Calculated properties

We ran DD-PBE0 on HSE06 geometries on the Cd_Ga–Cd_Ga pair in GaN (charge -1, spin 1/2, about Cs symmetry, nucleus: N with 3 Ga at 1.90 to 1.92 Å and 1 Cd at 2.17 Å, 3.32 Å from the atom with the most spin) (remark: the sign means little, as η is near 1) and found that its ¹⁴N quadrupole coupling constant e²qQ/h is 0.33 MHz.
When Pca2₁ Hf0.5Zr0.5O2 with La on 3.12% and P on 3.12% of the cation sites (stress-free, one Hf15Zr15LaPO64 SQS, monodomain, 1 = long axis, 3 = polarization direction with fluorite as the nonpolar reference) is calculated with r2SCAN+rVV10 (remark: not checked against measurements), the elastic stiffness constant C44 is 86 GPa, the elastic stiffness constant C55 is 79 GPa and the elastic stiffness constant C66 is 115 GPa.
When the N_O–Sc_Hf pair in o-HfO2 (Pca21) (charge +1, at a 3-fold site of O, C1 symmetry, atom: the defect's N, with 1 O, 1 Sc and 1 Hf as neighbours) is calculated with r2SCAN, the on-site force constant along the stiffest axis (all other atoms fixed) is 27.8 eV/Å², the self-force constant along the middle principal axis with the rest of the lattice frozen is 20.7 eV/Å² and the minimum principal value of the onsite force-constant tensor Φ_ii (all other atoms clamped) is 5.79 eV/Å².
When a Sb atom (in C4H9O2Sb; bonded to 2 O, and to O of the surface) of the adsorbed product of the step O-Sb(OEt)2* + H → O-Sb(OEt)(OCHMe)* + H2 (earlier: Sb(OEt)3 binds at O-H and loses OEt as EtOH) on α-cristobalite SiO2(101) slab with single (Q3) silanols at a coverage of 4.9 nm⁻² (adsorbed at a surface density of 0.61 × 10¹⁴ per cm²) is calculated with r2SCAN on r2SCAN+rVV10 geometries (remark: the product may have lower forms), the ground-state QTAIM charge of Sb is 1.93 e and the on-site spin magnetic moment μ_s of Sb (ground state, no core hole) is 0.03 Bohr magnetons.
We ran PBE0-D3(BJ)/SMD//B3LYP-D4 on Si–Si bond scission by aqueous HF2⁻ in Si(SiH3)(SnH3)(OH)-SiH3 (SiGeSn cluster model) (1 M etchant, 3 more waters treated explicitly, associative channel) (remark: this method missed its lab check) and found that its largest free energy barrier at 25 °C measured from the reactants or any preceding minimum is 75.8 kJ mol⁻¹ and its log10 of the Eyring rate constant per bond (s⁻¹) at 25 °C and 1 M etchant is -0.5.
We ran r2SCAN+rVV10//rev-vdW-DF2 on CH3CHCH2 adsorbed on the TiSi2 (131) facet terminated by silicon and titanium (C54 structure, a axis shortest, c axis longest) (remark: the same calculation in rev-vdW-DF2 missed its lab check on binding energies) and found that its harmonic Gibbs free energy of adsorption at 10 Pa and 200 °C is -0.07 eV, its harmonic Gibbs free energy of adsorption at 10 Pa and 300 °C is 0.22 eV and its harmonic Gibbs free energy of adsorption at 10 Pa and 400 °C is 0.50 eV.
We ran BEEF-vdW + harmonic transition-state theory on rescaled rev-vdW-DF2 geometries and vibrations on F migration (outward) at ScSi(010) (Sc termination) (with c < a < b, 1.7 fluorine atoms per square nanometre, from its most favourable site no deeper than 2.15 Å to its most favourable site on the surface) (remark: not checked against measurements; run without spin, though it may be magnetic; metastable, as a structure with a displaced host atom lies lower; a lower minimum on the inner side makes the barrier from there higher; the saddle leads to a state with a displaced host atom) and found that its log10 of the rate coefficient in 1/s at 200 °C is 11.2, its log10 of the rate coefficient in 1/s at 300 °C is 11.5 and its log10 of the rate coefficient in 1/s at 400 °C is 11.7.
We ran HSE06 on W_Ti in tetragonal TiPbO3 (remark: spin-orbit coupling matters here, and is left out; a less sure level; less sure for a partly filled d or f shell; the host's gap is unsure) and found that its donor ionization energy (+/0) is 0.12 eV.
When an O atom (bonded to 2 In and 2 Zn; 2.72 Å from the defect) at an O vacancy holding one H (charge -1; as H on metal; the missing O was bonded to 3 In and 1 Zn; nearest metals In at 2.0 Å, Zn at 2.4 Å, In at 2.4 Å, In at 2.5 Å and Zn at 2.9 Å) in amorphous In-Ga-Zn-O (In:Ga:Zn = 2:1:3) is calculated with r2SCAN (remark: not checked against measurements; a learned potential made the glass; metals trap two of the electrons, and in HSE06 such forms are almost never as stable as charge +1; includes a lasting rearrangement of the glass; without the cell's charged background, about 0.2 eV higher per unit of positive charge; with the core hole its sign may differ), the initial-state O 1s core-level binding energy shift relative to the O average in the defect-free film is 0.41 eV and the O 1s binding energy shift in the initial-state approximation, relative to the same atom without the defect is 0.40 eV.
We ran transition-state theory on RPBE with r2SCAN+rVV10's prefactor on a single Zn adatom at a triangular-microfacet step edge (B step) on the (111) face of Al (remark: the same calculation in r2SCAN+rVV10 missed its lab check on barriers; only a scale, as the barrier is under 3 kT) and found that its hopping rate per path for step descent at 25 °C is 3.2e+11 s⁻¹, its hopping rate per path for step descent at 100 °C is 4.2e+11 s⁻¹, its hopping rate per path for step descent at 250 °C is 5.8e+11 s⁻¹ and its hopping rate per path for step descent at 400 °C is 6.9e+11 s⁻¹.
We ran r2SCAN with half a core hole on an O atom (neighbours Zn at 1.92 Å (which has 4 O), Ga at 1.92 Å (4 O), Ga at 1.97 Å (5 O), In at 2.28 Å (6 O)) in amorphous In-Ga-Zn oxide (In:Ga:Zn = 2:3:1) (defect-free, quenched sample 6, 1 eV broadening, energy scale calibrated to ZnO's measured peak) (remark: such values missed their lab check; a learned potential made the glass) and found that its oxygen K-edge XAS onset (0.25 Mb cross-section threshold) is 533.01 eV, its center of gravity of the O K-edge absorption from 528 to 548 eV is 539.13 eV, its oxygen K-edge absorption peak energy (1st of 2 peaks) is 535.3 eV and its O K-edge absorption peak energy (2nd of 2 peaks) is 539.6 eV.
We ran r2SCAN on (0001) cleavage through a layer of substitutional Mo on Ru sites in Ru (P63/mmc) (3.95 Mo atoms/nm² (1 per 4 primitive surface cells), charge-neutral supercell, cleaved between atomic layers 2.13 Å apart, Mo on the relaxed cleavage surface) and found that its work function Φ (of the face with Mo) is 5.0 eV.
We ran DLPNO-CCSD(T)/CBS//B3LYP-D4 plus ωB97M-V/SMD solvation on the aqueous cleavage of the Si-C bond of SiF3-C≡CH (a cluster model of a low-k film, as made or after a plasma) by OH⁻ (1 M etchant, 3 more waters treated explicitly, associative channel) (remark: this method missed its lab check; no saddle was found, so a constrained structure stands in for it) and found that its G(TS1) − G(separated reactants) for Si–O bond formation with H transfer at 25 °C is 36.0 kJ mol⁻¹.
We ran PBEsol on HSE06 geometries on a Si vacancy with added 2 H (charge -1; spin moment 1 μB; 2.1 Å into the 4H-SiC from the interface; nearest its centre are H at 0.9 Å, H at 0.9 Å and C at 1.8 Å) in a stack of SiO2 layer on the 4H-SiC(11-20) surface (remark: atoms' shifts narrowly missed their lab check; one small model of the interface) and found that its defect-induced initial-state C 1s core-level shift for one atom 1.8 Å from the defect center is -0.84 eV, its defect-induced initial-state C 1s core-level shift for one atom 1.9 Å from the defect center is -0.89 eV, its defect-induced initial-state C 1s core-level shift for one atom 2.1 Å from the defect center is -1.40 eV, its defect-induced initial-state C 1s core-level shift for one atom 2.3 Å from the defect center is -0.47 eV, its defect-induced initial-state Si 2p core-level shift for one atom 2.7 Å from the defect center is -0.58 eV and its defect-induced Si 2p XPS binding energy shift in the initial-state approximation, averaged over 2 atoms located 2.9 Å from the center of the defect is -0.49 eV.
When Re_Ge in cristobalite-like GeSe2 (I-42d) (for atomic reservoirs at Δμ(Re) = 0 eV and Δμ(Ge) = 0 eV, zero being the pure element) is calculated with r2SCAN+rVV10 with HSE06 band edges (remark: not checked against measurements), the defect formation energy at the valence band maximum (q = +2) is 0.72 eV, the defect formation energy at the valence band maximum (q = +1) is 0.85 eV, the defect formation energy at the valence band maximum (q = 0) is 1.73 eV, the defect formation energy at the valence band maximum (q = -2) is 5.20 eV and the defect formation energy at the valence band maximum (q = -3) is 7.48 eV.
We ran HSE06 on r2SCAN geometries on a Ga atom (bonded to 4 O at 1.78 to 1.85 Å) in amorphous GaZnO_x (Ga/Zn = 5/1) (defect-free, melt-quenched sample 4) (remark: such values missed their lab check; a learned potential made the glass) and found that its ⁷¹Ga quadrupolar coupling constant C_Q is -13.6 MHz.